Computed values

GW (G₀W₀@HSE06) run on AgTaS3 in Cmcm, #63 finished: QP weight at the VBM = 0.78, quasiparticle weight at the conduction band minimum = 0.78
r2SCAN+rVV10 run on Na3Ce2NpSe6 in C2/m, #12 finished: nearest-neighbour Np–Se distance = 2.94 angstrom, nearest-neighbour Ce–Se distance = 2.97 angstrom, nearest-neighbour Na–Se distance = 3.03 angstrom
r2SCAN+rVV10 run on Sr2CaGaO in P4/mmm, #123 finished: principal EFG component Vzz at the O site = -1.13 ×10²¹ V/m², oxygen electric field gradient (EFG) asymmetry parameter = 0.00, magnitude of e²qQ/h at the O site = 0.698 MHz, frequency of the uppermost O NQR line = 0.209 MHz
r²SCAN run on Ti2Pt3Zn in C2/m, #12 finished: Ti 3d partial density of states at the Fermi level per eV per Ti atom = 0.75, Pt 5d partial density of states at the Fermi level per eV per Pt atom = 0.16, Zn 3d partial density of states at the Fermi level per eV per Zn atom = 0.008
r²SCAN run on LaYGa4 in P6/mmm, #191 finished: shear elastic modulus = 60.5 GPa, Young's modulus = 144 GPa, Poisson's ratio = 0.19, crystallographic density Dx = 6.28 g/cm3, hydrostatic bulk modulus = 75.8 GPa, elastic anisotropy (universal index) = 0.12
r2SCAN+rVV10 run on (C6H6O2)(C10H2N4) in P-1, #2 finished: C 2p PDOS per atom integrated over occupied states = 2.5, occupied C 2p band center relative to the valence band maximum = -5.85 eV, H 1s PDOS per atom integrated over occupied states = 0.6, occupied H 1s band center relative to the valence band maximum = -7.00 eV, O 2p PDOS per atom integrated over occupied states = 4.7, occupied O 2p band center relative to the valence band maximum = -5.25 eV
r²SCAN run on Sr5Ca2Zn2 in Cmce, #64 finished: Zn 3d PDOS per atom integrated over occupied states = 10, band center ε_3d − EF of occupied Zn states = -7.33 eV
r²SCAN run on Mn2Pd3Pt7 in Fmmm, #69 finished: N(EF) including spin-orbit coupling = 1.06 per eV per atom
r²SCAN run on GeV2S4 in C2/m, #12 (remark: metallic, and in good metals electrons carry most of the heat) finished: Pugh ratio (K/G) = 1.38, compressional wave velocity = 5.52 km/s, shear sound velocity = 3.35 km/s, average speed of sound = 3.70 km/s, Debye temperature = 419 K, minimum lattice thermal conductivity κ_min = 0.98 W/(m K)
r²SCAN run on type-I clathrate Ge19P4Br4 finished: atomic volume = 21 Å³/atom
HSE run on Pu3PO3 in R-3, #148 finished: calculated bandgap = 0.2 eV
r²SCAN run on Sc3Ag2Ga in P4/mmm, #123 finished: Sc 3d PDOS per atom integrated over occupied states = 1.9, band center ε_3d − EF of occupied Sc states = -1.82 eV, Ag 4d PDOS per atom integrated over occupied states = 9.7, band center ε_4d − EF of occupied Ag states = -5.38 eV, Ga 4s PDOS per atom integrated over occupied states = 1.3, band center ε_4s − EF of occupied Ga states = -6.56 eV
r²SCAN run on YNiP2 in I-4m2, #119 finished: ħω_p = 4.49 eV, Fermi-surface rms average of vF = 6.38 ×10⁵ m/s, resistivity–mean free path product (ρλ) = 16.0 ×10⁻¹⁶ Ω m², ħω_p,min = 4.44 eV, ωp,max = 4.59 eV, best-axis ρλ = 13.9 ×10⁻¹⁶ Ω m²
r2SCAN+rVV10 run on Fr2SnP2 in Ibam finished: principal EFG component Vzz at the Fr site = -15.8 ×10²¹ V/m², francium electric field gradient (EFG) asymmetry parameter = 1, principal EFG component Vzz at the Sn site = -2.22 ×10²¹ V/m², tin electric field gradient (EFG) asymmetry parameter = 0.00, principal EFG component Vzz at the P site = -8.13 ×10²¹ V/m², phosphorus electric field gradient (EFG) asymmetry parameter = 0.70
r²SCAN run on SrMn4S8 in R-3m finished: density of states at the Fermi level = 0.45 per eV per atom
r2SCAN+rVV10 shifted to the HSE06 gap run on Rb3PS4 (rubidium tetrathiophosphate) in Pnma, #62 finished: E_onset (direct absorption, α = 1/μm) = 4.29 eV, calculated blueshift of the absorption onset from the bandgap = 0.22 eV, E_onset (direct absorption, α = 10/μm) = 4.55 eV, α_dir(589 nm) = 0.00 per μm, theoretical maximum power conversion efficiency of a 0.5 μm thick solar cell from direct absorption = 0.0 %